Formula	Method	Remark	Migration barrier of the pair of substitutional Ru and a vacancy on Rh sites (along [-111]) [eV]	Migration barrier of the pair of substitutional Ru and a vacancy on Rh sites (along [1-45]) [eV]	Migration barrier of the Ru interstitial or interstitialcy (along [-111]) [eV]
Ru GB diffusion in fcc Rh (along the Σ7 (321)[-111] symmetric tilt GB)	RPBE	the same calculation in r2SCAN missed its lab check	0.97	1.15	1.34